Computed values

## the transition state of the gas-phase reaction Al(CH3)3 + Si(OH)(CH3)(OSiH3)2 → Al(OSi(CH3)(OSiH3)2)(CH3)2 + CH4, singlet path; second reactant: a molecular model of a silanol beside a methyl; surface modeled: a low-k organosilicate
ωB97X-D3(BJ) results
magnitude of the imaginary frequency: 1113 cm-1
Al-H distance (additional bond between the two reactants): 1.81 Å
Al-H Mayer bond order (additional bond between the two reactants): 0.14
total Hirshfeld charge on the first reactant's atoms: -0.03 e

## gas-phase RhCl(PF3) + NH3 → RhH(NH2)Cl(PF3) oxidative addition transition state, triplet path
ωB97X-D3(BJ) results
magnitude of the imaginary frequency: 1131 cm-1
total Hirshfeld charge on the first reactant's atoms: -0.02 e
net spin population on the first reactant's atoms: 1.57

## the transition state of the gas-phase oxidative addition RhCl(CO)2 + CH4 → RhH(CH3)Cl(CO)2, singlet path
ωB97X-D3(BJ) results
magnitude of the imaginary frequency: 785 cm-1
total Hirshfeld charge on the first reactant's atoms: 0.04 e

## the transition state of the gas-phase ligand exchange Ru(CH3)Cp(CO)2 + AlH3 → RuH(CH3)(CO)2 + AlH2Cp, singlet path, step 2 of 2
ωB97X-D3(BJ) results
magnitude of the imaginary frequency: 178 cm-1
Ru-Al distance (additional bond between the two reactants): 2.48 Å
Ru-Al Mayer bond order (additional bond between the two reactants): 0.55
Ru-H distance (additional bond between the two reactants): 1.70 Å
Ru-H Mayer bond order (additional bond between the two reactants): 0.49
total Hirshfeld charge on the first reactant's atoms: 0.00 e

## transition-state structure for vapor-phase formation of Hf(OSiH2OSiH2OSiH2OSiH2Cl)Cl3 from HfCl4 and cyclo-(OSiH2OSiH2OSiH2OSiH2), singlet path; second reactant: a molecular model of a siloxane ring of four Si; surface modeled: silica
ωB97X-D3(BJ) results
remark: another of the model's groups binds in the highest saddle, which may lie too low
magnitude of the imaginary frequency: 106 cm-1
Hf-O distance (additional bond between the two reactants): 2.31 Å
Hf-O Mayer bond order (additional bond between the two reactants): 0.31
total Hirshfeld charge on the first reactant's atoms: 0.01 e

## gas-phase addition TS for RuO4 + H2O → RuO3(OH)2, singlet path
ωB97X-D3(BJ) results
magnitude of the imaginary frequency: 1093 cm-1
total Hirshfeld charge on the first reactant's atoms: 0.07 e

## transition state of the gas-phase ligand exchange NiCp2 + AlH3 → NiHCp + AlH2Cp, triplet path, step 1 of 2
ωB97X-D3(BJ) results
magnitude of the imaginary frequency: 191 cm-1
total Hirshfeld charge on the first reactant's atoms: 0.26 e
net spin population on the first reactant's atoms: 1.98

## AlCl3 + SiCl3 → AlCl2 + SiCl4 TS (abstraction, gas phase), doublet path
ωB97X-D3(BJ) results
magnitude of the imaginary frequency: 135 cm-1
Al-Si distance (additional bond between the two reactants): 2.95 Å
Al-Si Mayer bond order (additional bond between the two reactants): 0.29
total Hirshfeld charge on the first reactant's atoms: -0.11 e
net spin population on the first reactant's atoms: 0.74

## transition state of the gas-phase abstraction Ru(EtCp)2 + CH3 → Ru(cyclo[C(CHCH3)CHCHCHCH])(EtCp) + CH4, doublet path
ωB97X-D3(BJ) results
magnitude of the imaginary frequency: 1695 cm-1
total Hirshfeld charge on the first reactant's atoms: 0.02 e
net spin population on the first reactant's atoms: 0.47

## transition state for MoCl5 + Si(OH)(CH3)(OSiH3)2 → Mo(OSi(CH3)(OSiH3)2)Cl4 + HCl in the gas phase, doublet path; second reactant: a molecular model of a silanol beside a methyl; surface modeled: a low-k organosilicate
ωB97X-D3(BJ) results
magnitude of the imaginary frequency: 985 cm-1
total Hirshfeld charge on the first reactant's atoms: 0.05 e
net spin population on the first reactant's atoms: 0.99

## the transition state of the gas-phase addition MoOCl4 + SiH2Cl2 → Mo(SiH2ClO)Cl5, singlet path
ωB97X-D3(BJ) results
magnitude of the imaginary frequency: 138 cm-1
total Hirshfeld charge on the first reactant's atoms: 0.05 e

## gas-phase Ni(CO)3 + HI → NiHI(CO)3 oxidative addition transition state, singlet path, step 2 of 2
ωB97X-D3(BJ) results
magnitude of the imaginary frequency: 252 cm-1
total Hirshfeld charge on the first reactant's atoms: 0.33 e

## gas-phase protonolysis TS for IrF6 + HCl → IrClF5 + HF, quartet path, step 2 of 2
ωB97X-D3(BJ) results
magnitude of the imaginary frequency: 144 cm-1
total Hirshfeld charge on the first reactant's atoms: -0.25 e
net spin population on the first reactant's atoms: 2.08

## transition state of the gas-phase ligand exchange Ni(CH2CHCH2)Cp + BH3 → NiHCp + BH2CH2CHCH2, singlet path, step 1 of 2
ωB97X-D3(BJ) results
magnitude of the imaginary frequency: 290 cm-1
Ni-B distance (additional bond between the two reactants): 2.48 Å
Ni-B Mayer bond order (additional bond between the two reactants): 0.21
total Hirshfeld charge on the first reactant's atoms: 0.26 e
magnitude of the net spin population on the first reactant's atoms: 0.03

## first-order saddle point on the gas-phase ligand-exchange pathway from RhH(CO)4 + SiH2Cl2 to RhCl(CO)4 + SiH3Cl, singlet path
ωB97X-D3(BJ) results
magnitude of the imaginary frequency: 91 cm-1
Rh-Si distance (additional bond between the two reactants): 3.10 Å
Rh-Si Mayer bond order (additional bond between the two reactants): 0.12
total Hirshfeld charge on the first reactant's atoms: 0.57 e

## gas-phase Ir(CH2CHCH2)(CO)2 + SiH2Cl2 → IrH(CH2CHCH2)(SiHCl2)(CO)2 oxidative addition transition state, singlet path
ωB97X-D3(BJ) results
magnitude of the imaginary frequency: 78 cm-1
total Hirshfeld charge on the first reactant's atoms: 0.05 e

## transition-state structure for vapor-phase formation of CH3N(CH3)SiH2OSiH2OH from HN(CH3)2 and cyclo-(OSiH2OSiH2), singlet path; second reactant: a molecular model of a siloxane ring of two Si; surface modeled: silica
ωB97X-D3(BJ) results
magnitude of the imaginary frequency: 188 cm-1
total Hirshfeld charge on the first reactant's atoms: 0.40 e

## the transition state of the gas-phase protolysis TaCl5 + CH3CH(CH3)OH → Ta(CH3CH(CH3)O)Cl4 + HCl, singlet path
ωB97X-D3(BJ) results
magnitude of the imaginary frequency: 694 cm-1
total Hirshfeld charge on the first reactant's atoms: -0.07 e

## transition state of the gas-phase reaction Hf(MeCp)2(CH3)2 + Si(OH)(NH2)3 → Hf(OSi(NH2)3)(MeCp)(CH3)2 + MeCpH, singlet path; second reactant: a molecular model of a silanol on nitride; surface modeled: silicon nitride; MeCpH: 1-methylcyclopentadiene
ωB97X-D3(BJ) results
magnitude of the imaginary frequency: 1305 cm-1
total Hirshfeld charge on the first reactant's atoms: -0.02 e

## the transition state of the gas-phase abstraction MoO2Cl2 + SiCl3 → MoO2Cl + SiCl4, doublet path
ωB97X-D3(BJ) results
magnitude of the imaginary frequency: 72 cm-1
Mo-Si distance (additional bond between the two reactants): 2.75 Å
Mo-Si Mayer bond order (additional bond between the two reactants): 0.46
total Hirshfeld charge on the first reactant's atoms: -0.11 e
net spin population on the first reactant's atoms: 0.65

## first-order saddle point on the gas-phase ligand-exchange pathway from AlF3 + SiCl4 to AlClF2 + SiCl3F, singlet path
ωB97X-D3(BJ) results
magnitude of the imaginary frequency: 93 cm-1
total Hirshfeld charge on the first reactant's atoms: -0.09 e

## the transition state of the gas-phase oxidative addition Ru(Me-amd)2(CO) + H2O → RuH(Me-amd)2(OH)(CO), singlet path; Me-amd: N,N'-dimethylacetamidinate
ωB97X-D3(BJ) results
magnitude of the imaginary frequency: 512 cm-1
total Hirshfeld charge on the first reactant's atoms: 0.24 e

## the transition state of the gas-phase ligand exchange Mo(N(CH3)2)4 + SiH2Cl2 → Mo(N(CH3)2)3Cl + SiH2ClN(CH3)2, singlet path
ωB97X-D3(BJ) results
magnitude of the imaginary frequency: 70 cm-1
total Hirshfeld charge on the first reactant's atoms: -0.05 e

## transition state of the gas-phase abstraction Ta((CH3)3CN)(N(CH3)2)3 + H → Ta((CH3)3CN)(CH3NCH2)(N(CH3)2)2 + H2, doublet path
ωB97X-D3(BJ) results
magnitude of the imaginary frequency: 1140 cm-1
total Hirshfeld charge on the first reactant's atoms: 0.07 e
net spin population on the first reactant's atoms: 0.49

## the transition state of the gas-phase protolysis Ni(CH2CHCH2)Cp + HCOOH → Ni(HCOO)Cp + CH3CHCH2, triplet path
ωB97X-D3(BJ) results
magnitude of the imaginary frequency: 1224 cm-1
total Hirshfeld charge on the first reactant's atoms: 0.09 e
net spin population on the first reactant's atoms: 1.93

## SiCl4 + SiH3 → SiCl3 + SiH3Cl TS (abstraction, gas phase), doublet path
ωB97X-D3(BJ) results
magnitude of the imaginary frequency: 443 cm-1
Si-Si distance (additional bond between the two reactants): 4.68 Å
Si-Si Mayer bond order (additional bond between the two reactants): 0.15
total Hirshfeld charge on the first reactant's atoms: -0.09 e
net spin population on the first reactant's atoms: 0.56

## transition state for Al(CH3)3 + Si(NH2)(OSiH3)3 → Al(NHSi(OSiH3)3)(CH3)2 + CH4 in the gas phase, singlet path; second reactant: a molecular model of an amino group on oxide; surface modeled: silicon oxynitride
ωB97X-D3(BJ) results
magnitude of the imaginary frequency: 1485 cm-1
Al-H distance (additional bond between the two reactants): 1.79 Å
Al-H Mayer bond order (additional bond between the two reactants): 0.19
total Hirshfeld charge on the first reactant's atoms: -0.01 e

## transition state for TiCl4 + Si(CH3)(OSiH3)3 → Ti(CH3)Cl3 + SiCl(OSiH3)3 in the gas phase, singlet path; second reactant: a molecular model of a methyl; surface modeled: a low-k organosilicate
ωB97X-D3(BJ) results
remark: another of the model's groups binds in the highest saddle, which may lie too low
magnitude of the imaginary frequency: 94 cm-1
Ti-H distance (additional bond between the two reactants): 2.16 Å
Ti-H Mayer bond order (additional bond between the two reactants): 0.14
Ti-Si distance (additional bond between the two reactants): 2.75 Å
Ti-Si Mayer bond order (additional bond between the two reactants): 0.21
Ti-O distance (additional bond between the two reactants): 2.10 Å

## transition state of the gas-phase ligand exchange WO2Cl2 + SiH3N(CH3)2 → WO2(N(CH3)2)Cl + SiH3Cl, singlet path
ωB97X-D3(BJ) results
magnitude of the imaginary frequency: 78 cm-1
total Hirshfeld charge on the first reactant's atoms: -0.10 e

## RhCl(CO)2 + CH3 → Rh(CO)2 + CH3Cl TS (abstraction, gas phase), doublet path
ωB97X-D3(BJ) results
magnitude of the imaginary frequency: 678 cm-1
Rh-C distance (additional bond between the two reactants): 2.41 Å
Rh-C Mayer bond order (additional bond between the two reactants): 0.32
total Hirshfeld charge on the first reactant's atoms: -0.11 e
net spin population on the first reactant's atoms: 0.79

## transition state of the gas-phase silylation SiHCl3 + SiHCl3 → SiHCl2SiCl3 + HCl, singlet path
ωB97X-D3(BJ) results
magnitude of the imaginary frequency: 1036 cm-1
Si-H distance (additional bond between the two reactants): 1.70 Å
Si-H Mayer bond order (additional bond between the two reactants): 0.28
Cl-Si distance (additional bond between the two reactants): 3.39 Å
Cl-Si Mayer bond order (additional bond between the two reactants): 0.13
total Hirshfeld charge on the first reactant's atoms: -0.12 e

## gas-phase protonolysis TS for Al(CH3)3 + CH3OH → Al(CH3O)(CH3)2 + CH4, singlet path
ωB97X-D3(BJ) results
magnitude of the imaginary frequency: 1239 cm-1
Al-H distance (additional bond between the two reactants): 1.80 Å
Al-H Mayer bond order (additional bond between the two reactants): 0.13
total Hirshfeld charge on the first reactant's atoms: -0.03 e